Calculated properties

Crystal & Space group & Case & Functional & Remark & Result \\
\hline
TiRu4Ge3 & I4/mmm & (100) surface, 4.2 Å film & DFT (r2SCAN) & - & density of states within about 0.2 eV of the Fermi level 0.922 states/eV per atom \\
orthorhombic WMo$_2$Ge$_6$(100) & Fmmm & film thickness 7.0 Å & DFT (r2SCAN) & - & density of states within about 0.2 eV of the Fermi level 0.676 states/eV per atom \\
monoclinic Y$_2$NiGe(010) & P2$_1$/m & film thickness 4.1 Å & DFT (PBEsol) & - & density of states within about 0.2 eV of the Fermi level 0.523 states/eV per atom \\
monoclinic Ca$_2$Pt$_2$GaSn$_3$(010) & Cm & film thickness 6.6 Å & DFT (r2SCAN) & - & density of states within about 0.2 eV of the Fermi level 0.463 states/eV per atom \\
tetragonal ZrNbN(100) & P4/nmm & film thickness 4.9 Å & DFT (PBEsol) & doubtful & density of states within about 0.2 eV of the Fermi level 0.664 states/eV per atom \\
tetragonal Y$_5$RuIr$_4$(110) & P4/mmm & film thickness 9.6 Å & r2SCAN+SOC & doubtful & density of states within about 0.2 eV of the Fermi level 0.582 states/eV per atom \\
orthorhombic Ti$_4$FeNi(100) & Cmmm & film thickness 8.4 Å & HISS & - & density of states within about 0.2 eV of the Fermi level 0.463 states/eV per atom \\
rhombohedral IrCo$_2$Al$_4$(0001) & R$\bar{3}$m & film thickness 12.9 Å & DFT (PBEsol) & - & density of states within about 0.2 eV of the Fermi level 0.594 states/eV per atom \\
tetragonal CaIr$_4$Si$_2$(001) & P4$_2$/mnm & film thickness 9.6 Å & MS-B86bl & - & density of states within about 0.2 eV of the Fermi level 0.752 states/eV per atom \\
tetragonal MnCo$_5$Ga$_4$(110) & P4/mmm & film thickness 8.0 Å & DFT (r2SCAN) & doubtful & density of states within about 0.2 eV of the Fermi level 0.491 states/eV per atom; spin polarisation near the Fermi level -5.90 %; largest spin moment on one atom 3.678 μB \\
tetragonal AuSn$_5$Sb$_4$ & I4/mmm & - & HISS & - & density of states within about 0.2 eV of the Fermi level 0.438 states/eV per atom \\
hexagonal La$_3$Rh$_2$AgIn$_3$(10$\bar{1}$0) & P$\bar{6}$2m & film thickness 6.5 Å & DFT (PBEsol) & doubtful & density of states within about 0.2 eV of the Fermi level 0.713 states/eV per atom \\
Ca2C2At & C2/c & - & SG4 & - & density of states within about 0.2 eV of the Fermi level 0.494 states/eV per atom \\
CrMnCoSi & F-43m & (110) surface, 4.0 Å film & WC & doubtful: the run may have ended in a false, metastable or unconverged electronic or spin state & density of states within about 0.2 eV of the Fermi level 1.196 states/eV per atom; spin polarisation near the Fermi level 7.03 %; largest spin moment on one atom 2.912 μB \\
tetragonal TiTa$_4$Mn$_5$(110) & P4/mmm & film thickness 4.3 Å & DFT (PBEsol) & - & density of states within about 0.2 eV of the Fermi level 1.377 states/eV per atom; spin polarisation near the Fermi level -37.94 %; largest spin moment on one atom 1.732 μB \\
rhombohedral Co$_2$Pd$_2$Ni & R3m & - & HSE12s & doubtful: the run may have ended in a false, metastable or unconverged electronic or spin state & density of states within about 0.2 eV of the Fermi level 0.343 states/eV per atom; spin polarisation near the Fermi level -35.51 %; largest spin moment on one atom 2.451 μB \\
tetragonal WRh$_4$Pt$_4$(001) & I4/mmm & film thickness 7.8 Å & optPBE-vdW & - & density of states within about 0.2 eV of the Fermi level 1.137 states/eV per atom \\
NbPtS2Se2 & Pm & sheet, 2 layers & optB88-vdW & - & density of states within about 0.2 eV of the Fermi level 0.548 states/eV per atom \\
ZrNbRu2 & Fm-3m & - & rev-vdW-DF2 & - & density of states within about 0.2 eV of the Fermi level 0.982 states/eV per atom; mean Fermi velocity 3.461 10⁵ m/s \\
rhombohedral Fe$_4$PtNi$_3$(11$\bar{2}$0) & R3m & film thickness 6.4 Å & DFT (r2SCAN) & - & density of states within about 0.2 eV of the Fermi level 0.744 states/eV per atom; spin polarisation near the Fermi level -61.65 % \\
rhombohedral dichromium carbide & R$\bar{3}$m & - & hybrid DFT (HSE06) & - & density of states within about 0.2 eV of the Fermi level 0.543 states/eV per atom; mean Fermi velocity 4.236 10⁵ m/s \\
tetragonal HfCuSi$_2$(100) & P4/nmm & film thickness 3.7 Å & DFT (r2SCAN) & - & density of states within about 0.2 eV of the Fermi level 0.324 states/eV per atom \\
hexagonal tantalum ditelluride & P$\bar{6}$m2 & 2D sheet, N = 4 layers & HSE06+D3(BJ) & - & density of states within about 0.2 eV of the Fermi level 0.718 states/eV per atom \\
hexagonal PtAuAg$_2$(11$\bar{2}$0) & P$\bar{6}$m2 & film thickness 8.4 Å & DFT (LDA) & - & density of states within about 0.2 eV of the Fermi level 0.550 states/eV per atom \\
trigonal Mg$_3$Pd$_4$Al$_2$(0001) & P$\bar{3}$m1 & film thickness 8.4 Å & HSE03 & - & density of states within about 0.2 eV of the Fermi level 0.300 states/eV per atom \\
Ti2AgAl3 & P3m1 & (11-20) surface, 7.3 Å film & DFT (PBEsol) & - & density of states within about 0.2 eV of the Fermi level 0.836 states/eV per atom \\
LaY5Al4 & P4/mmm & (110) surface, 10.0 Å film & DFT (PBEsol) & doubtful & density of states within about 0.2 eV of the Fermi level 0.790 states/eV per atom \\
tetragonal WPd$_4$ & I4/m & - & hybrid DFT (HSE06) & - & density of states within about 0.2 eV of the Fermi level 0.540 states/eV per atom \\
Au$_3$Cu & - & (0001) thin film, ~12 Å slab cut parallel to {0001} of the hexagonal parent structure, with Zn occupying the outermost Au sites & vdW-DF3-opt2 & doubtful & density of states within about 0.2 eV of the Fermi level 0.351 states/eV per atom \\
tetragonal MnNi$_2$Zn(100) & I4/mmm & film thickness 7.5 Å & HLE17 & - & density of states within about 0.2 eV of the Fermi level 0.398 states/eV per atom; spin polarisation near the Fermi level -32.55 %; largest spin moment on one atom 4.186 μB \\
trigonal Ti$_3$TaGa$_2$C$_2$(11$\bar{2}$0) & P3m1 & film thickness 7.6 Å & MS-B86bl & - & density of states within about 0.2 eV of the Fermi level 0.593 states/eV per atom \\
Mo3MnGa2C2 & P3m1 & - & DFT (r2SCAN) & - & density of states within about 0.2 eV of the Fermi level 0.525 states/eV per atom; spin polarisation near the Fermi level -7.28 %; largest spin moment on one atom 2.610 μB \\